First-principles data

At the r²SCAN+rVV10 level, Eu2CdTl in Fm-3m shows a formation energy of -0.49 eV atom⁻¹.